formula & case & method & Δz(t = 244.41 fs) of the outgoing fragment [Å] \\
\hline
(001) face of monoclinic HfO2, reconstructed while bare and then modified by replacing O with 2 Cl at 2.8 per nm² & recoil ejection of HfCl from the surface, one trajectory at a recoil energy of 25.31 eV, collective outward-normal kick to HfCl including bridging ligands, 5 Hf-O, 1 Hf-Cl and 1 Cl-Hf surface bonds, Hf 3.62 Å below the highest atom, 1.06 nm² cell, 0 K, departing species defined as the kicked atoms and any ligands hanging on them, excluding any that split off & r2SCAN molecular dynamics & 6.51 \\